Computed values

According to DFT (PBEsol), Cu₃AuSr₂As₄ (P4̄m2) has an electronic density of states near the Fermi level (within about 0.4 eV) of 0.333 states/eV per atom.
According to HSE12s, V_Zr⁰ (site 2 of 2) in Zr₄ScSe₈ (R3̄m) (26-atom cell) has an electronic density of states near the Fermi level (within about 0.4 eV) of 0.273 states/eV per atom.
At the DFT (r2SCAN) level, ReFe₉Ge₈ (Cmmm) (close pair) shows an electronic density of states near the Fermi level (within about 0.4 eV) of 0.538 states/eV per atom, a spin polarisation near the Fermi level of -11.22 %, a cell spin magnetic moment of 39.36 Bohr magnetons, a max. atomic spin moment m_s of 2.468 Bohr magnetons and a pair binding energy (negative = bound) of -0.890 eV.
At the DFT (PBEsol) level, V_Ti⁰ (site 1 of 3) in Nb₂Ta₂Ti₃N₇ (Cm) (42-atom cell) shows an electronic density of states near the Fermi level (within about 0.4 eV) of 0.440 states/eV per atom.
According to DFT (PBEsol), a neutral Au-on-Sr antisite in Sr2AuSb (P4/mmm) (32-atom cell) has an electronic density of states near the Fermi level (within about 0.4 eV) of 0.329 states/eV per atom.
At the DFT (r2SCAN) level, Nᵢ⁰ in Pd₂PtBa (C2/m) (36-atom cell) shows an electronic density of states near the Fermi level (within about 0.4 eV) of 0.570 states/eV per atom.
At the DFT (r2SCAN) level, V_Sr⁰ (site 2 of 2) in Al₂HfSr₃O₉ (P3̄m1) (45-atom cell) shows an electronic density of states near the Fermi level (within about 0.4 eV) of 0.683 states/eV per atom.
According to DFT (LDA), Cu2InSeS2 (Cc) has an electronic density of states near the Fermi level (within about 0.4 eV) of 0.462 states/eV per atom.
According to mBEEF, AgAu₃ (I4/mmm) has an electronic density of states near the Fermi level (within about 0.4 eV) of 0.265 states/eV per atom.
At the WC level, Cd_Mg (site 3 of 3) in Pt₃ZrMg₂ (P3̄m1) (1 in 12) shows an electronic density of states near the Fermi level (within about 0.4 eV) of 0.495 states/eV per atom.
According to hybrid DFT (HSE06), Co_Cu (site 1 of 2) in Cu₄YBa₂O₈ (Y124) (12.5% Co) (remark: doubtful: the cell isn't fully relaxed) has an electronic density of states near the Fermi level (within about 0.4 eV) of 0.002 states/eV per atom, a cell spin magnetic moment of 4 Bohr magnetons and a max. atomic spin moment m_s of 1.805 Bohr magnetons.
According to hybrid DFT (HSE06), Sn6S5 (C2/m) has an electronic density of states near the Fermi level (within about 0.4 eV) of 0.219 states/eV per atom.
At the BEEF-vdW level, Inᵢ⁰ in In₂Sc₆O (Fm3̄m) (36-atom cell) shows an electronic density of states near the Fermi level (within about 0.4 eV) of 1.047 states/eV per atom.
At the hybrid DFT (HSE06) level, Ti_Mo (8-fold site) in Mo₃W₂Ta₄ (P3̄m1) (1 in 12) shows an electronic density of states near the Fermi level (within about 0.4 eV) of 0.560 states/eV per atom.
At the HSEsol level, As substituting for O (site 5 of 5) in BaIrO3 (C2/c) (1 in 18) shows an electronic density of states near the Fermi level (within about 0.4 eV) of 0.379 states/eV per atom.
At the DFT (PBEsol) level, Sb_Ta in Ta₄Ba₃O₁₂ (Im3̄m) (1 in 8) shows an electronic density of states near the Fermi level (within about 0.4 eV) of 0.093 states/eV per atom.
At the DFT (PBEsol) level, Pt_Cu in Cu₂SrSi₂ (I4/mmm) (1 in 10) shows an electronic density of states near the Fermi level (within about 0.4 eV) of 0.356 states/eV per atom.
According to DFT (PBEsol), Zr_Au in Au₂Ti (I4/mmm) (1 in 18) has an electronic density of states near the Fermi level (within about 0.4 eV) of 0.776 states/eV per atom, a spin polarisation near the Fermi level of 8.70 %, a cell spin magnetic moment of 1.787 Bohr magnetons and a max. atomic spin moment m_s of 0.626 Bohr magnetons.
At the DFT (PBEsol) level, O substituting for N in V3PdN (R-3m) (1 in 7) shows an electronic density of states near the Fermi level (within about 0.4 eV) of 1.007 states/eV per atom.
According to r2SCAN+rVV10, Cu_Mg in Zr₂MgN₃ (Pnma) (1 in 8) has an electronic density of states near the Fermi level (within about 0.4 eV) of 0.157 states/eV per atom.
At the DFT (LDA) level, Hᵢ⁰ in MoW (P4/nmm) (32-atom cell) shows an electronic density of states near the Fermi level (within about 0.4 eV) of 0.610 states/eV per atom.
At the AM05 level, AlSc₂YC (P4/mmm) (remark: doubtful: the average over energy may be far from the value at the Fermi level itself, and can even change the other way) shows an electronic density of states near the Fermi level (within about 0.4 eV) of 0.455 states/eV per atom.
At the DFT (PBEsol) level, Hᵢ⁰ in Al₂Ti (Pmmn) (24-atom cell) shows an electronic density of states near the Fermi level (within about 0.4 eV) of 0.683 states/eV per atom.
According to HSEsol, Cu₃PtSr₂Ge₄ (C222) has an electronic density of states near the Fermi level (within about 0.4 eV) of 0.342 states/eV per atom.
At the DFT (r2SCAN) level, TiTa2Ru6Al3 (P-3m1) shows an electronic density of states near the Fermi level (within about 0.4 eV) of 0.492 states/eV per atom.
According to TASK, S substituting for Se (site 5 of 5) in Zr4SnSe5Te5 (P3m1) (1 in 20) has an electronic density of states near the Fermi level (within about 0.4 eV) of 0.118 states/eV per atom.
According to hybrid DFT (HSE06), Bi_Sb in GaHf₆Sb₂ (P6̄2m) (1 in 6) has an electronic density of states near the Fermi level (within about 0.4 eV) of 0.285 states/eV per atom.
At the r2SCAN+SOC level, a neutral Cu-on-Zr antisite in ZrCuSn (P31m) (27-atom cell) shows an electronic density of states near the Fermi level (within about 0.4 eV) of 0.409 states/eV per atom.
According to DFT (PBEsol), a (100) slab of orthorhombic VCaO₃ (Pnma) (10.6 Å film) has an electronic density of states near the Fermi level (within about 0.4 eV) of 0.420 states/eV per atom, a spin polarisation near the Fermi level of 22.79 % and a max. atomic spin moment m_s of 0.395 Bohr magnetons.
At the r2SCAN+SOC level, AuIr₂Te₄ (Fd3̄m) shows an electronic density of states near the Fermi level (within about 0.4 eV) of 0.306 states/eV per atom.
At the DFT (PBEsol) level, Co_As (5-fold site) in Ni₄Y₂GeAs₃ (P4̄m2) (8.33% Co) shows an electronic density of states near the Fermi level (within about 0.4 eV) of 0.575 states/eV per atom, a spin polarisation near the Fermi level of -10.28 %, a cell spin magnetic moment of 2.19 Bohr magnetons and a max. atomic spin moment m_s of 1.570 Bohr magnetons.
According to r2SCAN+SOC, Sr_Ca in Bi₂Pd₄Ca (P4₂/mnm) (1 in 4) has an electronic density of states near the Fermi level (within about 0.4 eV) of 0.501 states/eV per atom.